{"compound": "thermal ALD of Co on Co(0001) from Co(acac)2, then chd", "system": "doses: 10 Pa for 2 s then 100 Pa for 10 s, with 5 s purges, acac: acetylacetonate, chd: 1,3-cyclohexadiene", "method": "a mean-field microkinetic model on r²SCAN+rVV10//rev-vdW-DF2 (worse than guessing on published processes)", "remark": "this model missed its lab check; the model has no sink for the precursor's carbon, so any that stays limits growth; the precursor may be bound too weakly, as this method favours another spin; saturation is unsure, as dense layers rebuild the surface; no growth of Co, with solid C favoured; that may be false, as this functional puts deposition too far uphill", "net Co GPC at 100 °C [atoms/nm²]": 0.0051, "net Co GPC at 200 °C [atoms/nm²]": 0.00}